{"formula": "paraelectric SnPS₃", "case": "biaxially strained by -0.75% in the (001) plane", "xc": "PET-OMat-S (machine-learned potential)", "total energy per atom referenced to zero strain [meV atom⁻¹]": 0.271, "direction-averaged in-plane stress σ_ip (positive for tension) [GPa]": -0.243}